First-principles data

Calculations on CsNa2SbSeS3 (Cm) with HSE06 (remark: doubtful: it includes the strain energy of another functional's geometry) yield an energy of mixing from CsNa2SbSe4 and CsNa2SbS4 in the I-42m structure of 1.470 meV/atom.